Computed values

With SG4, we obtain for SrAg2Bi2 (P4/nmm) a density of electronic states g(E) within roughly 0.2 eV on either side of the Fermi level of 0.277 states/eV per atom.
With GGA-PBEsol, we obtain for the (010) surface of Ba2PtSi (Amm2) (7.5 Å film) a density of electronic states g(E) within roughly 0.2 eV on either side of the Fermi level of 0.932 states/eV per atom.
Calculations on the (110) surface of Sc3Te4 (C2/m) (3.9 Å film) with HSE12 yield a density of electronic states g(E) within roughly 0.2 eV on either side of the Fermi level of 0.553 states/eV per atom.
Calculations on a (110)-oriented surface of Rb2NbF2Br4 (C2/m) (5.9-Å-thick slab) with WC (remark: doubtful: a missing or small moment may come from starting with too little spin, or none) yield a density of electronic states g(E) within roughly 0.2 eV on either side of the Fermi level of 0.578 states/eV per atom.
With DFT-LDA, we obtain for the (10-10) surface of Mg5Cu (P-62m) (13.8 Å film) (remark: doubtful) a density of electronic states g(E) within roughly 0.2 eV on either side of the Fermi level of 0.404 states/eV per atom.
With r²SCAN, we obtain for MnFe2Ni3 (P4/mmm) a density of electronic states g(E) within roughly 0.2 eV on either side of the Fermi level of 0.545 states/eV per atom, a spin polarization ratio near the Fermi energy of -39.92 % and a largest local magnetic moment (spin contribution) of 3.413 μ_B.
Calculations on a (10-10)-oriented surface of CaPt2 (P63/mmc) (4.6-Å-thick slab) with GGA-PBEsol yield a density of electronic states g(E) within roughly 0.2 eV on either side of the Fermi level of 0.957 states/eV per atom.
Calculations on a (110)-oriented slab of RuPdGa2 (film thickness ~9 Å) with HSE yield a density of electronic states g(E) within roughly 0.2 eV on either side of the Fermi level of 0.285 states/eV per atom.
With DFT-LDA, we obtain for NiCu2 (P-3m1) a density of electronic states g(E) within roughly 0.2 eV on either side of the Fermi level of 0.586 states/eV per atom and an average vF of 4.812 10⁵ m/s.
With HSE, we obtain for the (10-11) surface of V4C3 (R-3m) (7.5 Å film) a density of electronic states g(E) within roughly 0.2 eV on either side of the Fermi level of 0.317 states/eV per atom.
Calculations on FeCo2Pt (P4mm) with GGA-PBEsol yield a density of electronic states g(E) within roughly 0.2 eV on either side of the Fermi level of 0.886 states/eV per atom, an average vF of 3.323 10⁵ m/s, a spin polarization ratio near the Fermi energy of -54.99 %, a shear modulus (VRH average) of 104.5 GPa, an aggregate Young's modulus Y (VRH) of 273.1 GPa and a stiffness matrix element C11 of 422.3 GPa.
Calculations on a (001)-oriented surface of Y6Rh5Ga (Immm) (21.7-Å-thick slab) with r²SCAN yield a density of electronic states g(E) within roughly 0.2 eV on either side of the Fermi level of 0.581 states/eV per atom.
Calculations on SrCaAg (C2/m) with MS-PBEl yield a density of electronic states g(E) within roughly 0.2 eV on either side of the Fermi level of 0.728 states/eV per atom.
With HSE, we obtain for the (100) surface of V2MoB4 (Immm) (6.0 Å film) a density of electronic states g(E) within roughly 0.2 eV on either side of the Fermi level of 0.315 states/eV per atom.
Calculations on a (100)-oriented surface of IrIn5 (I4/mcm) (7.1-Å-thick slab) with r²SCAN yield a density of electronic states g(E) within roughly 0.2 eV on either side of the Fermi level of 0.456 states/eV per atom.
Calculations on Fe2TlS2 (I4/mmm) with HSE yield a density of electronic states g(E) within roughly 0.2 eV on either side of the Fermi level of 0.203 states/eV per atom.
With HSE, we obtain for a (10-10)-oriented surface of ZrNi2Si (P63/mmc) (3.4-Å-thick slab) a density of electronic states g(E) within roughly 0.2 eV on either side of the Fermi level of 0.428 states/eV per atom.
With r²SCAN, we obtain for a (110)-oriented surface of Sc2ZrPd (P4/mmm) (7.0-Å-thick slab) a density of electronic states g(E) within roughly 0.2 eV on either side of the Fermi level of 1.190 states/eV per atom.
Calculations on a (100)-oriented surface of Ce2Pd2Pb (P4/mbm) (7.8-Å-thick slab) with r²SCAN yield a density of electronic states g(E) within roughly 0.2 eV on either side of the Fermi level of 3.291 states/eV per atom.
Calculations on a (110)-oriented surface of V8Ir (I4/mmm) (6.3-Å-thick slab) with HSE yield a density of electronic states g(E) within roughly 0.2 eV on either side of the Fermi level of 0.737 states/eV per atom.
Calculations on the (0001) surface of ScTi3In3 (P63/m) (11.7 Å film) with HSE yield a density of electronic states g(E) within roughly 0.2 eV on either side of the Fermi level of 0.534 states/eV per atom.
With GGA-PBEsol, we obtain for a (0001)-oriented surface of IrCo2Al4 (R-3m) (12.9-Å-thick slab) a density of electronic states g(E) within roughly 0.2 eV on either side of the Fermi level of 0.594 states/eV per atom.
With HSEsol, we obtain for Mg2Ru2P (P4/mbm) a density of electronic states g(E) within roughly 0.2 eV on either side of the Fermi level of 0.226 states/eV per atom.
Calculations on a (010)-oriented surface of ZrRhGe (Pnma) (6.0-Å-thick slab) with r²SCAN (remark: doubtful: the cells may differ in a second way, such as a distortion that only some of them made, so their differences needn't come from the stated change) yield a density of electronic states g(E) within roughly 0.2 eV on either side of the Fermi level of 0.562 states/eV per atom.
Calculations on Sc2NiAl4Ge2 (I4/mmm) with r²SCAN yield a density of electronic states g(E) within roughly 0.2 eV on either side of the Fermi level of 0.325 states/eV per atom.
Calculations on a (100)-oriented surface of ZrTi2In5 (I4/mmm) (4.3-Å-thick slab) with r²SCAN yield a density of electronic states g(E) within roughly 0.2 eV on either side of the Fermi level of 1.268 states/eV per atom.
Calculations on a (101)-oriented surface of LaCu2Zn4 (I4/mmm) (8.0-Å-thick slab) with r2SCAN+D3(BJ)+SOC yield a density of electronic states g(E) within roughly 0.2 eV on either side of the Fermi level of 0.529 states/eV per atom.
Calculations on a (110)-oriented surface of VCrFe2 (F-43m) (4.0-Å-thick slab) with r²SCAN (remark: doubtful) yield a density of electronic states g(E) within roughly 0.2 eV on either side of the Fermi level of 0.922 states/eV per atom, a spin polarization ratio near the Fermi energy of -30.88 % and a largest local magnetic moment (spin contribution) of 2.429 μ_B.
With GGA-PBEsol, we obtain for TaVW4 (P4/mmm) a density of electronic states g(E) within roughly 0.2 eV on either side of the Fermi level of 0.403 states/eV per atom, a shear modulus (VRH average) of 126.7 GPa, an aggregate Young's modulus Y (VRH) of 330.6 GPa, a stiffness matrix element C11 of 488.7 GPa, a stiffness matrix element C12 of 175.8 GPa and a stiffness matrix element C13 of 184.4 GPa.
Calculations on a (10-10)-oriented surface of Sc3Pd2Al3Si (P-62m) (18.4-Å-thick slab) with HSE yield a density of electronic states g(E) within roughly 0.2 eV on either side of the Fermi level of 0.290 states/eV per atom.
With GGA-PBEsol, we obtain for Co3PdNi3 (I4mm) a density of electronic states g(E) within roughly 0.2 eV on either side of the Fermi level of 1.158 states/eV per atom, a spin polarization ratio near the Fermi energy of -72.35 % and a largest local magnetic moment (spin contribution) of 1.801 μ_B.
Calculations on a (110)-oriented surface of HfNb2Mo (P4/mmm) (6.8-Å-thick slab) with r2SCAN+SOC yield a density of electronic states g(E) within roughly 0.2 eV on either side of the Fermi level of 1.089 states/eV per atom.